Computed values

rhombohedral Ba2Mg(BO3)2 (R-3m) by HSE06 → theoretical band gap 6.55 eV
rhombohedral RbSnF3 (R-3) by DD-r2SCANH with spin-orbit coupling → theoretical band gap 6.84 eV
Y4BiIn3(AsO4)8 (I-42m) by DD-RSH-CAM with spin-orbit coupling → theoretical band gap 5.44 eV
monoclinic Zn2Si2SbAs3 (C2) by HSE06 → theoretical band gap 1.38 eV
Y2TeSe2 (Immm), start: r²SCAN by GW (G0W0 from r2SCAN) → theoretical band gap 2.61 eV
triclinic GaSiO3 (P1) by r2SCAN+rVV10 → theoretical band gap 3.74 eV
triclinic Y17Bi6AlO36 (P1) by r2SCANh → theoretical band gap 3.63 eV
orthorhombic InSiAs (Imm2) by DD-RSH-CAM with spin-orbit coupling → theoretical band gap 1.06 eV
BaSr2Y2Cu2PtO10 (Cm) by HSE06 → theoretical band gap 3.51 eV
AgMg15Si16O48 (Cmm2) by HSEsol → theoretical band gap 1.99 eV
cubic Cu6TaNbSe8 (F-43m) by DD-RSH-CAM with spin-orbit coupling → theoretical band gap 2.69 eV
hexagonal perovskite Ba5Ta4O15 by r2SCAN → theoretical band gap 3.59 eV; vs expt.: optical gap 3.97 eV (hexagonal layered perovskite, powder, 298 K, UV-vis diffuse reflectance)